Computed values

When the reaction Cl* + HfCp(NMe2)3 → NMe2* + Hf(C5H5)Cl(NMe2)2 (HfCp(NMe2)3 = (cyclopentadienyl)tris(dimethylamido)hafnium) on low-cristobalite SiO$_{2}$(101) carrying 4.9 surface-bound Cl per nm² (10 Pa gas pressure, 1.63 nm² cell) is calculated with transition-state theory on HSE06-D3(BJ)//r²SCAN+rVV10 (remark: r2SCAN+rVV10 missed its lab check on sticking probabilities; a lower path may exist), the Arrhenius activation energy of the surface reaction starting from the adsorbed state at 250 °C is 0.95 eV, the log10 of the first-order rate constant for reaction of the adsorbed species, in s⁻¹, at 250 °C is 1.3, the log10(k_−1/s⁻¹) for the reverse step at 250 °C is -6.3 and the decadic logarithm of the reaction probability per incident molecule at 250 °C is -11.2.
When the reaction [C2H5S]* + Ru(EtCp)2 → EtCp* + [C2H5S]Ru(EtCp) (Ru(EtCp)2 = bis(ethylcyclopentadienyl)ruthenium) at a full inhibitor layer of diethyl sulfide (bound by Et2S → C2H5S* + C2H5*; 2.2 per nm²) on TiN(100) (clean surface) (10 Pa gas pressure, 1.78 nm² cell) is calculated with transition-state theory on rev-vdW-DF2//r²SCAN+rVV10 (remark: not checked against measurements; an unconfirmed saddle; with estimated vibrations), the Arrhenius activation energy of the surface reaction starting from the adsorbed state at 250 °C is 1.50 eV, the log10 of the first-order rate constant for reaction of the adsorbed species, in s⁻¹, at 250 °C is -1.0, the log10(k_−1/s⁻¹) for the reverse step at 250 °C is 12.6 and the log10 of the forward rate per site in s⁻¹ at 250 °C, ignoring the reverse reaction is -8.5.
We ran transition-state theory on ωB97M-V//r²SCAN+rVV10 on the reaction [C3H7O]* + Hf(NMe2)4 → NMe2* + [C3H7O]Hf(NMe2)3 (Hf(NMe2)4 = tetrakis(dimethylamido)hafnium) at a full inhibitor layer of isopropanol (bound by iPrOH + OH* → C3H7O* + H2O; 5.0 per nm²) on a-HfO$_{2}$ (6.7 OH/nm²) (10 Pa gas pressure, 1.19 nm² cell) (remark: not checked against measurements; from a constrained structure, not a true saddle; one patch of a glass that a learned potential made; the top may be a constrained point on the way into the layer; with estimated vibrations) and found that its Arrhenius activation energy of the surface reaction starting from the adsorbed state at 250 °C is 2.53 eV, its log10 of the first-order rate constant for reaction of the adsorbed species, in s⁻¹, at 250 °C is -16.8, its log10(k_−1/s⁻¹) for the reverse step at 250 °C is -4.4 and its decadic logarithm of the reaction probability per incident molecule at 250 °C is -28.8.
We ran transition-state theory on r²SCAN+rVV10 on the reaction HfCl4 → HfCl3* + Cl* at a full inhibitor layer of thiophene (bound by thiophene → C4H3S* + ½ H2; 4.7 per nm²) on pristine Cu(111) (10 Pa gas pressure, 1.48 nm² cell) (remark: not checked against measurements; the inhibitors move aside, over an unknown barrier; with estimated vibrations) and found that its Arrhenius activation energy of the surface reaction starting from the adsorbed state at 250 °C is 1.29 eV, its log₁₀ of the Arrhenius prefactor for the surface reaction starting from the adsorbed state, in s⁻¹, at 250 °C is 13.1, its log10 of the first-order rate constant for reaction of the adsorbed species, in s⁻¹, at 250 °C is 0.6, its log10(k_−1/s⁻¹) for the reverse step at 250 °C is 11.1 and its log10 of the forward rate per site in s⁻¹ at 250 °C, ignoring the reverse reaction is -7.4.